Simulation summary

Task: estimate the PBEsol result for Cr3Si-type V<sub>3</sub>Au.
Answer: density of states within about 0.4 eV of the Fermi level 1.396 states/eV per atom